Computed values

- a-Si3N4 with 4.3 NH2/nm² and 4.3 NH/nm², reaction aniline → NHPh* + H* (by N-H scission, opening one of the surface's Si-N bonds), 10 Pa gas pressure, 1.16 nm² cell: transition-state theory on optB88-vdW//r2SCAN+rVV10 (remark: r2SCAN+rVV10 missed its lab check on sticking probabilities; its edge-sharing tetrahedra may be unusually reactive; one patch of a glass that a learned potential made; the adsorbed and transition states count from slightly different forms of the surface; the slab has a lower form) Arrhenius activation energy of the surface reaction starting from the adsorbed state at 250 °C 1.48 eV, lg(k/s⁻¹) for the reaction starting from the adsorbed state, 250 °C -2.4, log10 of the one-way (forward) rate per site in s⁻¹ at 250 °C, with no reverse reaction -6.8
- amorphous Al2O3 film surface with an areal OH density of 7.2/nm², reaction O-H* + Hf(NMe2)4 → O-Hf(NMe2)3* + HNMe2 (Hf(NMe2)4 = tetrakis(dimethylamido)hafnium) at a full inhibitor layer of acetylacetone (enol) (bound by Hacac + OH* → C5H7O2* + H2O; 3.6 per nm²), less one molecule per cell,, 10 Pa gas pressure, 1.11 nm² cell: transition-state theory on rev-vdW-DF2//r2SCAN+rVV10 (remark: not checked against measurements; an unconfirmed saddle; one patch of a glass that a learned potential made; the slab has a lower form; with estimated vibrations) Arrhenius activation energy of the surface reaction starting from the adsorbed state at 250 °C 1.49 eV, lg(k/s⁻¹) for the reaction starting from the adsorbed state, 250 °C -6.8, log10 kr (reverse reaction, kr in s⁻¹) at 250 °C 11.4, log10 of the reactive sticking probability at 250 °C -21.0